Computed values

Q: What does rVV10 give for a two-dimensional (2D) nanosheet of monoclinic ZrSnPtS6 (Cm) (2 ML)?
A: The hole eff. mass (directional harmonic avg.) is 0.429 m0.

Q: What does GGA-PBEsol give for a neutral vacant Sr site (3-fold site) in orthorhombic Sr2Si (Sr-rich limit, 24-atom supercell)?
A: The formation energy E_f is 2.48 eV.

Q: What does GGA-PBEsol give for a Ta dopant on a vanadium site (site 1 of 3) in tetragonal V6MoRu (P4/mmm) (1 out of 24)?
A: The DOS within ~0.4 eV of E_F is 1.005 states/eV per atom.

Q: What does GGA-PBEsol give for Br substituting for O (site 3 of 3) in Ba2LaRuO6 (P-1) (1 in 18) (remark: not the ground state)?
A: The net spin magnetisation per cell is 8 Bohr magnetons and the maximum local spin moment is 1.515 Bohr magnetons.

Task: estimate the r²SCAN result for Si substituting for B (site 3 of 4) in Al4B4N7P (Pm) (25% Si).
Answer: DOS within ~0.4 eV of E_F 0.074 states/eV per atom

Q: What does HSE give for a Ta dopant on an Ag site in tetragonal Ag2ZnSnS4 (I-42m) (1 out of 10)?
A: The computed widest DOS gap near the Fermi level E_F is 1.096 eV and the computed HOMO-LUMO gap is 1.096 eV.

Task: estimate the HSE result for the (110) facet of tetragonal CaSc4Ni5 (P4/mmm) (4.5 Å slab) (remark: doubtful: it includes the strain energy of another functional's geometry).
Answer: γ_surf 1.13 J/m^2

Task: estimate the HSE result for a Fe dopant on a Cu site in tetragonal Ca3Ni4Cu4 (I-42m) (1 out of 12).
Answer: DOS within ~0.4 eV of E_F 0.281 states/eV per atom, spin polarisation in the vicinity of the Fermi level -7.66 %, net spin magnetisation per cell 5.245 Bohr magnetons and maximum local spin moment 3.252 Bohr magnetons

Task: estimate the LDA result for the (111) facet of cubic Rb2TaCl6 (Fm-3m) (5.7 Å slab) (remark: doubtful: it includes the strain energy of another functional's geometry).
Answer: γ_surf 0.19 J/m^2

Task: estimate the rev-vdW-DF2 result for an As dopant on a S site in monoclinic CuBSSe (Cc) (1 out of 10).
Answer: computed widest DOS gap near the Fermi level E_F 1.324 eV and computed HOMO-LUMO gap 0.000 eV

Q: What does r²SCAN give for a thin (100)-oriented layer of CrCo5 (~7 Å thick ({110} of the parent cubic lattice), outermost Co replaced by Mn) (remark: doubtful)?
A: The DOS within ~0.2 eV of E_F is 0.721 states/eV per atom, the spin polarisation in the vicinity of the Fermi level is -40.11 % and the maximum local spin moment is 3.775 Bohr magnetons.

Task: estimate the mTASK result for the (111) surface of L12 Pt3Sn (Pm-3m) (9.3 Å film).
Answer: WF 4.89 eV

Q: What does r²SCAN give for TaMn2Ga (Fm-3m)?
A: The DOS within ~0.4 eV of E_F is 0.578 states/eV per atom, the spin polarisation in the vicinity of the Fermi level is -1.91 % and the maximum local spin moment is 3.169 Bohr magnetons.

Q: What does GGA-PBEsol give for a (100) film of TiPt3 (about 8 Å thick, with Ni for the outermost Pt)?
A: The WF is 4.16 eV.

Task: estimate the PET-OMat-S (machine-learned potential) result for a Te dopant on a Cl site (site 2 of 2) in tetragonal ordered AgCl0.75Br0.25 (I-42m) (1 out of 12).
Answer: energy of substitution 1.60 eV

Q: What does r²SCAN give for the (100) facet of tetragonal CsTl2NbTe4 (I-42m) (12.3 Å slab)?
A: The electron affinity (EA) is 3.98 eV.

Q: What does MACE-MPA-0 (machine-learned potential) give for orthorhombic NbCoAl (Pnma)?
A: The bulk modulus K is 177 GPa.

Q: What does v2-sregTM give for tetragonal Cr2Fe5 (I4/mmm)?
A: The DOS within ~0.2 eV of E_F is 0.776 states/eV per atom, the spin polarisation in the vicinity of the Fermi level is 29.52 % and the maximum local spin moment is 2.413 Bohr magnetons.

Task: estimate the HSE result for a neutral Ba-on-Ti antisite defect in tetragonal Ba2Ti2O5 (P4/mmm) (36-atom supercell, referenced to the pure elements) (remark: doubtful: it includes the strain energy of another functional's geometry).
Answer: formation energy E_f 2.08 eV

Q: What does vdW-DF2 give for a Mg dopant on a Ni site in L12 Ni3Fe (1 out of 24) (remark: doubtful)?
A: The net spin magnetisation per cell is 34.76 Bohr magnetons.

Task: estimate the HSE result for a neutral In-on-Ti antisite in TiRuRhIn (F-43m) (32-atom cell).
Answer: DOS within ~0.4 eV of E_F 0.133 states/eV per atom

Q: What does BEEF-vdW give for the (0001) facet of trigonal Mg2In7 (P-31m) (21.9 Å slab) (remark: doubtful: the k-mesh, or the interpolation on it, may be too coarse)?
A: The DOS within ~0.2 eV of E_F is 0.381 states/eV per atom.

Task: estimate the r2SCAN+SOC result for orthorhombic Pd3Te2 (Cmcm) (remark: doubtful: it includes the strain energy of another functional's geometry).
Answer: ΔE_f -0.33 eV atom⁻¹

Task: estimate the HSE result for cubic ScMnRh2 (Fm-3m) (remark: doubtful: it includes the strain energy of another functional's geometry).
Answer: ΔE_f -0.95 eV atom⁻¹

Q: What does r2SCAN+SOC give for the (100) surface of Cs2GeF2Cl4 (I4/mmm) (10.5 Å film) (remark: doubtful: it includes the strain energy of another functional's geometry)?
A: The γ_surf is 0.12 J/m^2.

Task: estimate the r²SCAN result for La substituting for Ba (20-fold site) in BaPt3 (C2/m) (1 in 9).
Answer: lattice parameter along the a axis 9.653 angstrom, lattice parameter b 5.574 angstrom, cell parameter along the c axis 9.576 angstrom, ⟨d⟩ from the doped site to its 20 NNs 3.442 angstrom and per-atom volume change ΔV/V_0 -0.558 %

Task: estimate the MACE-MPA-0 (machine-learned potential) result for orthorhombic TiMo11 (Cmmm).
Answer: bulk modulus K 294 GPa

Q: What does rVV10 give for monoclinic SnWSe4 (P2/m) (remark: doubtful: the cell and its end members may not have kept one structure)?
A: The ΔH_mix relative to SnSe2 (P-3m1) and WSe2 (P-3m1) is 7.779 meV/atom.

Q: What does WC give for the (10-11) facet of rhombohedral V4Pt (R-3m) (10.5 Å slab)?
A: The computed energy gap is 0.00 eV.

Task: estimate the LDA result for Cu4In2SnSb (Pm) (remark: doubtful: it includes the strain energy of another functional's geometry).
Answer: ΔH_mix relative to Cu2InSn (Pmc21) and Cu2InSb (Pmc21) 1.512 meV/atom

Task: estimate the HISS result for the (100) facet of tetragonal AgZn2GaO4 (I-42m) (12.0 Å slab).
Answer: E_vac − E_VBM 8.29 eV

Q: What does v2-sregTM give for a neutral Al-on-Zr antisite defect in rhombohedral Zr2AlN (R-3m) (calculated in a cell of 52 atoms)?
A: The DOS within ~0.4 eV of E_F is 0.393 states/eV per atom.